Simulation summary

4H-silicon carbide, Si-site Au (AuSi), 4H polytype, charge -2, spin 1/2, on the hexagonal site of Si, about Cs symmetry, nucleus: Si with 4 C at 1.80 to 1.91 Å, 3.07 Å from the atom with the most spin, mean of 2 alike / DD-PBE0 on HSE06 geometries / spin-up minus spin-down electron count in the atom's Voronoi cell 0.009 electrons
A-type lanthanum oxide, F–vacancy complex (FO–VLa), charge -3, spin 1/2, on the O site with 4 La at a mean 2.39 Å, about Cs symmetry, nucleus: La with 7 O at 2.32 to 2.72 Å, 6.75 Å from the atom with the most spin / HSE06 hybrid DFT / spin-up minus spin-down electron count in the atom's Voronoi cell 0.005 electrons / Nd↑ − Nd↓ in the atom's PAW sphere 0.003 electrons / f-orbital spin population in the atom's PAW sphere 0.001 electrons
polar orthorhombic hafnium oxide in #29, Sr–Sr complex (SrHf–SrHf), charge -1, spin 1/2, about C1 symmetry, nucleus: Hf with 7 O at 2.02 to 2.29 Å, 3.99 Å from the atom with the most spin / PBEsol on HSE06 geometries (remark: the electron may be partly the host's own) / spin-up minus spin-down electron count in the atom's Voronoi cell 0.012 electrons
HfZrO₄ (HZO) in #7, Sc–Ta complex (ScHf–TaHf), polar orthorhombic phase, Hf and Zr in alternate (001) planes, charge +1, spin 1/2, about C1 symmetry, nucleus: Sc with 7 O at 2.11 to 2.42 Å, part of the defect, 2.16 Å from the atom with the most spin / r2SCAN on HSE06 geometries / spin-up minus spin-down electron count in the atom's Voronoi cell -0.012 electrons
silicon-I, Bi–vacancy pair (E center) (BiSi–VSi), charge +1, spin 1, about Cs symmetry, nucleus: Si with 4 Si at 2.35 to 2.36 Å, 3.82 Å from the atom with the most spin, mean of 4 alike / HSE06 hybrid DFT (remark: the ground state is unsure) / spin-up minus spin-down electron count in the atom's Voronoi cell 0.031 electrons / s contribution to the site's PAW-sphere spin magnetisation 0.003 electrons / PAW-sphere p spin population of the atom 0.011 electrons / Nd↑ − Nd↓ in the atom's PAW sphere 0.001 electrons
C (carbon) in #227, substitutional Zn impurity (ZnC), charge +1, spin 3/2, about Td symmetry, nucleus: C with 4 C at 1.53 to 1.54 Å, 2.33 Å from the atom with the most spin, mean of 12 alike / r2SCAN on HSE06 geometries / spin-up minus spin-down electron count in the atom's Voronoi cell 0.041 electrons
monoclinic ZrO2 in P21/c, Ga on Zr's site next to a vacancy of O, charge -2, spin 1/2, on the O site with 3 Zr at a mean 2.09 Å, about C1 symmetry, nucleus: Zr with 6 O at 2.11 to 2.26 Å, with the most spin / HSE06 hybrid DFT / spin-up minus spin-down electron count in the atom's Voronoi cell 0.436 electrons / s contribution to the site's PAW-sphere spin magnetisation 0.032 electrons / PAW-sphere p spin population of the atom 0.001 electrons / Nd↑ − Nd↓ in the atom's PAW sphere 0.292 electrons / f-orbital spin population in the atom's PAW sphere 0.001 electrons
α-quartz SiO2 in P3221, interstitial K, charge 0, spin 1/2, about C1 symmetry, nucleus: Si with 4 O at 1.68 to 1.75 Å, with the most spin / HSE06 hybrid DFT (remark: this charge is never the stable one) / spin-up minus spin-down electron count in the atom's Voronoi cell 0.577 electrons / s contribution to the site's PAW-sphere spin magnetisation 0.123 electrons / PAW-sphere p spin population of the atom 0.120 electrons / Nd↑ − Nd↓ in the atom's PAW sphere 0.029 electrons
wurtzite GaN in P63mc, Tc on Ga's site, charge +2, spin 1, about C3v symmetry, nucleus: Tc with 4 N at 1.90 to 1.92 Å, part of the defect and with the most spin / HSE06 hybrid DFT / spin-up minus spin-down electron count in the atom's Voronoi cell 1.448 electrons / s contribution to the site's PAW-sphere spin magnetisation 0.008 electrons / PAW-sphere p spin population of the atom -0.005 electrons / Nd↑ − Nd↓ in the atom's PAW sphere 1.386 electrons / f-orbital spin population in the atom's PAW sphere -0.001 electrons
2H-aluminum nitride, B–Y complex (BAl–YAl), charge +1, spin 1/2, about Cs symmetry, nucleus: Y with 5 N at 2.15 to 2.96 Å, part of the defect, 2.96 Å from the atom with the most spin / HSE06 hybrid DFT / spin-up minus spin-down electron count in the atom's Voronoi cell 0.000 electrons / PAW-sphere p spin population of the atom 0.001 electrons / Nd↑ − Nd↓ in the atom's PAW sphere -0.001 electrons / f-orbital spin population in the atom's PAW sphere 0.001 electrons
tetragonal strontium titanate, Ti-site Tc (TcTi), charge 0, spin 3/2, about C1 symmetry, nucleus: Ti with 6 O at 1.88 to 2.05 Å, 3.9 Å from the atom with the most spin, mean of 3 alike / HSE06 hybrid DFT (remark: some of the distortion may be the host's own) / spin-up minus spin-down electron count in the atom's Voronoi cell 0.018 electrons / Nd↑ − Nd↓ in the atom's PAW sphere 0.017 electrons
ZrSiO4 in I41/amd, interstitial H next to interstitial H, charge +1, spin 1/2, about C1 symmetry, nucleus: Zr with 8 O at 2.16 to 2.49 Å, with the most spin / PBEsol on HSE06 geometries (remark: this charge is never the stable one) / spin-up minus spin-down electron count in the atom's Voronoi cell 0.518 electrons
cubic yttrium oxide in #206, Ca–Zr complex (CaY–ZrY), charge -1, spin 1/2, on the Y site with 6 O at a mean 2.28 Å and the Y site with 6 O at a mean 2.28 Å, about C1 symmetry, nucleus: Y with 6 O at 2.24 to 2.37 Å, 3.81 Å from the atom with the most spin / DD-PBE0 on HSE06 geometries / spin-up minus spin-down electron count in the atom's Voronoi cell 0.112 electrons
zinc-blende gallium arsenide in #216, Si–vacancy complex (SiAs–VAs), charge +1, spin 1/2, about Cs symmetry, nucleus: Ga with 3 As at 2.45 to 2.46 Å, with the most spin / HSE06 hybrid DFT (remark: this charge is never the stable one) / spin-up minus spin-down electron count in the atom's Voronoi cell 0.403 electrons / s contribution to the site's PAW-sphere spin magnetisation 0.053 electrons / PAW-sphere p spin population of the atom 0.171 electrons / Nd↑ − Nd↓ in the atom's PAW sphere 0.001 electrons
anatase (titanium dioxide), Ti-site Mn (MnTi), charge 0, spin 3/2, about D2d symmetry, nucleus: Ti with 6 O at 1.91 to 1.99 Å, 3.02 Å from the atom with the most spin, mean of 4 alike / PBEsol on HSE06 geometries / spin-up minus spin-down electron count in the atom's Voronoi cell 0.014 electrons
rutile germanium dioxide, N–vacancy complex (NO–VO), charge 0, spin 1/2, about C2v symmetry, nucleus: Ge with 5 O at 1.83 to 1.87 Å, with the most spin / DD-PBE0 on HSE06 geometries (remark: this charge is never the stable one) / spin-up minus spin-down electron count in the atom's Voronoi cell 0.193 electrons
zinc-blende GeSi in #216, Mn in an interstitial position (Mnᵢ), an ordered alloy, charge +1, spin 2, about C3v symmetry, nucleus: Si with 4 Ge at 2.39 to 2.40 Å, 4.61 Å from the atom with the most spin, mean of 6 alike / PBEsol on HSE06 geometries / spin-up minus spin-down electron count in the atom's Voronoi cell 0.004 electrons
zinc-blende gallium phosphide, antisite Ga on the P sublattice (GaP), charge 0, spin 1, about C3v symmetry, nucleus: P with 4 Ga at 2.36 to 2.37 Å, 3.86 Å from the atom with the most spin, mean of 6 alike / r2SCAN on HSE06 geometries (remark: the ground state is unsure) / spin-up minus spin-down electron count in the atom's Voronoi cell 0.066 electrons
HfSiO4 in I41/amd, Mn on Hf's site, charge 0, spin 3/2, about C2v symmetry, nucleus: Hf with 8 O at 2.09 to 2.27 Å, 3.47 Å from the atom with the most spin, mean of 2 alike / HSE06 hybrid DFT / spin-up minus spin-down electron count in the atom's Voronoi cell 0.001 electrons